Computed values

| compound | symmetry | case | method | remark | semilocal EA [eV] | semilocal IP [eV] | observed |
|---|---|---|---|---|---|---|---|
| MgBi2O4(001) surface | C2/m, #12 | - | r²SCAN+rVV10 | - | 3.06 | 5.54 | - |
| MgAs4(103) surface | P4_12_12, #92 | - | r²SCAN+rVV10 | about 0.5 eV less on a face of like energy | 4.14 | 5.22 | - |
| Li7Ti7Nb5O30 | P3 | (10-11) surface | r²SCAN+rVV10 | - | 4.39 | 7.38 | - |
| PtCs2As2(010) surface | Cmcm, #63 | - | r2SCAN | - | 0.74 | 1.83 | - |
| chalcopyrite GaCuSe2(110) surface | I-42d, #122 | - | r²SCAN+rVV10 | - | 4.48 | 5.08 | GaCuSe2 (I-42d): electron affinity 4 eV |